{"formula": "tetragonal Lu2MnIr4As3", "sg": "P-4m2, no. 115", "case": "at the lattice parameters of La2MnIr4As3", "xc": "PBEsol+DMFT", "largest paramagnetic-state d-shell local moment at long times [μ_B]": 3.056, "max. instantaneous d moment [μ_B]": 3.328}
{"formula": "Ca3RuO6", "sg": "C2/m", "xc": "PBEsol+DMFT", "largest paramagnetic-state d-shell local moment at long times [μ_B]": 1.435, "max. instantaneous d moment [μ_B]": 2.103}
{"formula": "Mn2Ge4SeTe5", "sg": "C2/m", "xc": "PBEsol+DMFT", "remark": "not the ground state", "largest paramagnetic-state d-shell local moment at long times [μ_B]": 4.206, "max. instantaneous d moment [μ_B]": 4.266}
{"formula": "cubic ScCo2", "sg": "Fd-3m, no. 227", "xc": "PBEsol+DMFT", "largest paramagnetic-state d-shell local moment at long times [μ_B]": 0.269, "max. instantaneous d moment [μ_B]": 1.461, "mass enhancement m*/m": 1.483}
{"formula": "tetragonal Fe7Pd9", "sg": "I4/mmm, no. 139", "xc": "PBEsol+DMFT", "remark": "not the ground state", "largest paramagnetic-state d-shell local moment at long times [μ_B]": 2.949, "max. instantaneous d moment [μ_B]": 3.054}
{"formula": "orthorhombic MnPt2Al", "sg": "Cmmm, no. 65", "xc": "PBEsol+DMFT", "remark": "not the ground state", "largest paramagnetic-state d-shell local moment at long times [μ_B]": 3.737, "max. instantaneous d moment [μ_B]": 3.860}
{"formula": "tetragonal NbCrN", "sg": "P4/nmm, no. 129", "xc": "PBEsol+DMFT", "largest paramagnetic-state d-shell local moment at long times [μ_B]": 0.148, "max. instantaneous d moment [μ_B]": 1.913, "mass enhancement m*/m": 1.219}
{"formula": "hexagonal FeCo7", "sg": "P-6m2, no. 187", "xc": "PBEsol+DMFT", "largest paramagnetic-state d-shell local moment at long times [μ_B]": 1.531, "max. instantaneous d moment [μ_B]": 2.266, "mass enhancement m*/m": 2.124}
{"formula": "rhombohedral Mg2ZrTiO6", "sg": "R3, no. 146", "xc": "PBEsol+DMFT", "largest paramagnetic-state d-shell local moment at long times [μ_B]": 0.000, "max. instantaneous d moment [μ_B]": 1.158}
{"formula": "orthorhombic Mo3VO8", "sg": "Pmm2, no. 25", "xc": "PBEsol+DMFT", "largest paramagnetic-state d-shell local moment at long times [μ_B]": 1.316, "max. instantaneous d moment [μ_B]": 1.975, "mass enhancement m*/m": 2.774}
{"formula": "trigonal Mo2V2STe7", "sg": "P3m1, no. 156", "case": "+0.5% uniaxial deformation along [0001]", "xc": "PBEsol+DMFT", "largest paramagnetic-state d-shell local moment at long times [μ_B]": 0.749, "max. instantaneous d moment [μ_B]": 2.005, "mass enhancement m*/m": 1.636}
{"formula": "monoclinic WCr3P6Sb2", "sg": "Cm, no. 8", "xc": "PBEsol+DMFT", "largest paramagnetic-state d-shell local moment at long times [μ_B]": 0.368, "max. instantaneous d moment [μ_B]": 1.940, "mass enhancement m*/m": 1.293}